Computed values

When the (20-21) surface of Ti3TaO3N (P-62m) is calculated with DFT (r2SCAN), the work function is 3.6 eV.